Pd2PtNiS8 (C2/m)
functional: DFT-LDA
remark: doubtful: it includes the strain energy of another functional's geometry
ΔE_mix vs. R-3m Pt3NiS8 and R-3m Pd3NiS8: -0.21 meV per atom